{"compound": "AsGaRa(11-20) surface", "space_group": "#156", "system": "10.9 Å thick layer", "method": "DFT (r2SCAN)", "ionization energy [eV]": 3.05}
{"compound": "NaLuPd6O8", "space_group": "Pm-3", "system": "neutral Pd vacancy, 32-atom cell, from the pure elements", "method": "DFT (r2SCAN)", "formation energy [eV]": 1.42}
{"compound": "Cu4Y(001) surface", "space_group": "#139", "system": "4.4 Å thick layer", "method": "DFT-LDA", "work function [eV]": 3.58}
{"compound": "Mg3SnZn2", "space_group": "#123", "system": "neutral zinc vacancy (V_Zn), 54-atom supercell, elemental reference states", "method": "hybrid DFT (HSE06)", "remark": "doubtful: it includes the strain energy of another functional's geometry", "formation energy [eV]": 0.22}
{"compound": "HfMo2Si8W", "space_group": "#65", "system": "neutral molybdenum vacancy (V_Mo), 24-atom supercell, elemental reference states", "method": "BLYP", "remark": "doubtful: it includes the strain energy of another functional's geometry", "formation energy [eV]": 3.03}
{"compound": "GaNiZr(10-10) surface", "space_group": "#189", "system": "5.9 Å thick layer", "method": "hybrid DFT (HSE06)", "remark": "doubtful: it includes the strain energy of another functional's geometry", "surface energy [J/m2]": 2.31}
{"compound": "Al6CoCu2Ru3", "space_group": "#107", "method": "mBEEF", "remark": "doubtful: the average over energy may be far from the value at the Fermi level itself, and can even change the other way", "density of states within about 0.4 eV of the Fermi level [states/eV per atom]": 0.285}
{"compound": "wolframite-type NiMoO4", "space_group": "P2/c", "system": "Pd substituting for Mo, 1 in 4", "method": "hybrid DFT (HSE06)", "net spin moment of the cell [μB]": 6, "largest spin moment on one atom [μB]": 1.629}
{"compound": "Hf4Zr3N8", "space_group": "C2/m", "system": "neutral N vacancy (next to 2 Hf and 3 Zr), 30-atom cell, from the pure elements", "method": "PET-MAD-S 1.6 (machine-learned potential)", "formation energy [eV]": 3.90}
{"compound": "PdIn", "space_group": "Pm-3m", "system": "Ca substituting for In, 1 in 16", "method": "hybrid DFT (HSE06)", "density of states within about 0.4 eV of the Fermi level [states/eV per atom]": 0.287}
{"compound": "La2Pt3InSi4", "space_group": "P-4m2", "system": "neutral La vacancy, 30-atom cell", "method": "hybrid DFT (HSE06)", "density of states within about 0.4 eV of the Fermi level [states/eV per atom]": 0.279}
{"compound": "Ge4SiSn(010) surface", "space_group": "#8", "system": "H-passivated thin film, t = 8.2 Å", "method": "r²SCAN+D3(BJ)", "electron affinity [eV]": 3.27}
{"compound": "Ag2La2O5", "space_group": "#12", "method": "r²SCAN+D3(BJ)", "formation energy [eV/atom]": -2.14}
{"compound": "CHfTi2(100) surface", "space_group": "#65", "system": "4.6 Å thick layer", "method": "BLYP", "work function [eV]": 3.15}
{"compound": "AuGaZr4(101) surface", "space_group": "#124", "system": "6.3 Å thick layer", "method": "DFT (r2SCAN)", "calculated band gap [eV]": 0.00}
{"compound": "Si4CSn2Ge", "space_group": "P-4m2", "method": "DFT (r2SCAN)", "lattice constant a [Å]": 3.842, "lattice constant c [Å]": 11.24, "density [g/cm³]": 4.347, "mean distance to the nearest neighbour [Å]": 2.322, "mean distance from Ge to its 4 nearest neighbours [Å]": 2.377, "mean distance from Sn to its 4 nearest neighbours [Å]": 2.529}
{"compound": "AlGe3Ir4Sr2", "space_group": "#115", "system": "neutral iridium vacancy (V_Ir) (site 1 of 3), 30-atom supercell", "method": "r²SCAN+SOC", "density of states within about 0.4 eV of the Fermi level [states/eV per atom]": 0.471}
{"compound": "Co2Ni4Pt3", "space_group": "#12", "method": "DFT (r2SCAN)", "lattice constant a [Å]": 11.02, "lattice constant b [Å]": 3.598, "lattice constant c [Å]": 5.896, "density [g/cm³]": 14.00, "mean distance to the nearest neighbour [Å]": 2.521, "β of the conventional cell [°]": 107.9}
{"compound": "C2La3N3Rh2", "space_group": "#139", "system": "oxygen on the carbon site (O_C), 1 out of 10", "method": "SOGGA", "density of states within about 0.4 eV of the Fermi level [states/eV per atom]": 0.286}
{"compound": "CuRh4Sc3", "space_group": "#166", "method": "hybrid DFT (HSE06)", "density of states within about 0.4 eV of the Fermi level [states/eV per atom]": 0.301}
{"compound": "AsC2Ti3", "space_group": "#194", "method": "v2-sregTM", "density of states within about 0.4 eV of the Fermi level [states/eV per atom]": 0.429}
{"compound": "CoRh5(10-10) surface", "space_group": "#164", "system": "9.2 Å thick layer", "method": "r²SCAN+rVV10", "remark": "doubtful: it includes the strain energy of another functional's geometry", "surface energy [J/m2]": 2.86}
{"compound": "InSbSe2", "space_group": "#166", "method": "DFT (PBEsol)", "lattice constant a [Å]": 4.163, "lattice constant c [Å]": 20.85, "density [g/cm³]": 6.279, "mean distance to the nearest neighbour [Å]": 2.937, "shortest distance between two atoms [Å]": 2.908}
{"compound": "AlBr4Cu", "space_group": "#112", "system": "tin on the aluminum site (Sn_Al), 1 out of 4", "method": "hybrid DFT (HSE06)", "remark": "doubtful", "net spin moment of the cell [μB]": 0.000, "largest spin moment on one atom [μB]": 0.000}
{"compound": "WMoSSe3", "space_group": "P21/m", "system": "sheet, 2 layers", "method": "hybrid DFT (HSE06)", "electron affinity [eV]": 3.55}
{"compound": "Ba2ZnGa4Ge3", "space_group": "P-4m2", "system": "neutral Ga vacancy (site 2 of 3), 30-atom cell, from the pure elements", "method": "MACE-MPA-0 (machine-learned potential)", "formation energy [eV]": 0.18}
{"compound": "Hf3S5Te3Zr", "space_group": "#6", "system": "neutral sulfur vacancy (V_S) (site 2 of 5), 24-atom supercell, elemental reference states", "method": "BEEF-vdW", "remark": "doubtful: it includes the strain energy of another functional's geometry", "formation energy [eV]": 3.90}
{"compound": "RuZn6", "space_group": "#225", "system": "indium on the zinc site (In_Zn), 1 out of 24", "method": "BEEF-vdW", "density of states within about 0.4 eV of the Fermi level [states/eV per atom]": 0.366}
{"compound": "Br6Na3V(100) surface", "space_group": "#5", "system": "6.7 Å thick layer", "method": "DFT (r2SCAN)", "largest spin moment on one atom [μB]": 1.884}
{"compound": "Ag8ScZn2", "system": "(110) slab, around 8 Å in thickness, indices relative to the ordered structure's axes", "method": "hybrid DFT (HSE06)", "calculated band gap [eV]": 0.00}
{"compound": "BrPoRh", "space_group": "#12", "system": "two-dimensional crystal, 1 monolayer", "method": "r²SCAN+D3(BJ)", "cleavage energy [J/m2]": 0.38}
{"compound": "U2W(100) surface", "space_group": "#139", "system": "6.8 Å thick layer", "method": "r²SCAN+SOC", "remark": "doubtful: it includes the strain energy of another functional's geometry", "surface energy [J/m2]": 2.29}